Calculated properties

DFT-PBEsol gives HfNbCN in P-6m2, #187 a density of states within about 0.2 eV of the Fermi level of 0.166 states/eV per atom, a shear modulus (Hill average) of 165.8 GPa, a Young's modulus (Hill average) of 417.4 GPa, an elastic constant C11 of 542.4 GPa, an elastic constant C12 of 169.5 GPa and an elastic constant C13 of 146.4 GPa.
DFT-PBEsol gives RuPtAl2 in Pmmm, #47 a density of states within about 0.2 eV of the Fermi level of 0.220 states/eV per atom, a mean Fermi velocity of 7.475 10⁵ m/s, a shear modulus (Hill average) of 99.19 GPa, a Young's modulus (Hill average) of 257.8 GPa, a Drude plasma energy (mean over directions) of 5.135 eV and a Drude plasma energy (in the basal plane) of 5.370 eV.
PBEsol+D3(BJ) gives Mg3SnS4 in P4/mmm a density of states within about 0.2 eV of the Fermi level of 0.023 states/eV per atom.
r2SCAN-L predicts that Hf3C2P in P-3m1, #164 has a density of states within about 0.2 eV of the Fermi level of 0.185 states/eV per atom.